| Formula | System | Method | Ionisation energy [eV] |
|---|---|---|---|
| alpha-cristobalite-like CO$_{2}$ | (100) surface, 4.0 Å thick film | LDA | 8.3 |